Crystal; Space group; Case; Theory; Remark; Result
LiNbO3-type PbZnO₃; No. 161; -; GW (G₀W₀@HSE06); -; "calculated lowest direct bandgap 1.75 eV; calculated SOC-corrected band gap 1.75 eV; calculated direct gap Eg,dir with spin-orbit coupling included 1.75 eV"
aluminium trichloride; No. 12; -; r²SCAN+rVV10; -; "one-dimensional rms displacement of Al atoms at 0 K 0.053 Å; one-dimensional rms displacement of Cl atoms at 0 K 0.055 Å"
Ca5Pd2Au2; Cmce; -; r2SCAN; -; "Au quadrupolar coupling magnitude 24.5 MHz; highest Au NQR frequency 12.4 MHz"
Si₄₂.₈₆N₅₇.₁₄ glass; -; N vacancy, mean value for the sites sampled; HSE06; "this method missed its lab check in oxides; a learned potential made the glass; only 5 of 12 sites gave a value"; "E_vert(+1→0) referenced to the valence band maximum 3.71 eV; vertical CTL (+1 → 0) depth from the CBM 0.57 eV"
Ni2PtSi; P4/mmm; -; r2SCAN; -; "electric field gradient Vzz at Pt -22.4 ×10²¹ V/m²; electric field gradient asymmetry η at the platinum nucleus 0.00"
HfZr2Se6; P-3m1; -; r²SCAN + spin-orbit coupling; The undoped crystal's own electrons and holes change the coefficient by 10 μV/K or more up to 10¹⁸ per cm³ at 600 K and up to 10¹⁹ at 900 K, and the second set's often at heavier doping and lower temperature too. Those values hang on the gap, and on giving electrons and holes the same relaxation time. r2SCAN usually makes a gap too narrow. HSE06 gives these bands a gap of 0.82 eV; intrinsic Seebeck coefficient at 900 K 4 μV K⁻¹
Rb₄CuAuP₂; No. 12; -; r²SCAN+rVV10; -; "electric field gradient Vzz at Au -59.7 ×10²¹ V/m²; electric field gradient asymmetry η at the gold nucleus 0.04; Au quadrupolar coupling magnitude 790 MHz; highest Au NQR frequency 395 MHz"
Y₅Ge₃; No. 193; -; r2SCAN; -; electron count per formula unit in the interstitial region 0.34